Simulation summary

formula, space group, case, theory, remark, barrier to splitting adsorbed NH3 in r2SCAN [eV], transition-state energy for splitting NH3 in r2SCAN [eV], energy of NH3's fragments side by side in r2SCAN [eV]
Sc3Cu4Ge4 (scandium copper germanide), Immm, (110) facet, r2SCAN, "on (110), nearest to Ge and Sc", 1.07, -0.15, -0.59